Q: What does r2SCAN give for O24 Ti7 Zr5(10-1) (space group Pc)?
A: The surface energy is 1.20 J m⁻².

Task: estimate the r²SCAN+rVV10 result for Cs1 Sm1 Te3 Zn1(130) (space group Cmcm).
Answer: surface energy 0.36 J m⁻²

Q: What does RPBE give for the (10-1) surface of CuNiSe2 (space group P-1) (no spin)?
A: The surface energy is 0.19 J m⁻².

Task: estimate the r2SCAN result for Ni6 Sc1 Zn6(011) (space group Immm) (spin-restricted).
Answer: surface energy 1.63 J m⁻²

Q: What does r2SCAN give for Ca1 O9 Ru2 Sr3(21-1) (space group P21/c)?
A: The surface energy is 1.20 J m⁻².

Task: estimate the r2SCAN result for the (102) surface of BaZnAsF (space group P4/nmm).
Answer: surface energy 0.49 J m⁻²

Q: What does r2SCAN give for C2 Ni1 Pu1(100) (space group Amm2)?
A: The surface energy is 1.56 J m⁻².

Task: estimate the r2SCAN result for Mn1 Sc1 Si1(10-10) (space group P-62m).
Answer: surface energy 1.83 J m⁻²

Q: What does r²SCAN+rVV10 give for Bi1 O4 Te1(20-1) (space group Cc)?
A: The surface energy is 0.84 J m⁻².

Q: What does PBEsol give for Cu1 O1 Ti3(001) (space group Cmcm)?
A: The surface energy is 2.24 J m⁻².

Q: What does PBEsol give for Mg3 Rh1 Sn1(131) (space group Cmcm)?
A: The surface energy is 1.03 J m⁻².

Task: estimate the r2SCAN result for Pd5 S1 Tl1(001) (space group P4/mmm).
Answer: surface energy 0.81 J m⁻²